DFT results

1. α-GeSe (Pnma), Cr on Ge's site: r²SCAN+rVV10 (remark: this charge state isn't settled) minimum Cr–Se interatomic distance in charge state -2 2.57 angstrom, Cr dopant offset from the lattice site at q = -2 0.95 angstrom
2. cristobalite-like germanium(IV) selenide (I-42d), Cr at the Ge position: HSE06 minimum Cr–Se interatomic distance in charge state -2 2.50 angstrom, Cr dopant offset from the lattice site at q = -2 0.04 angstrom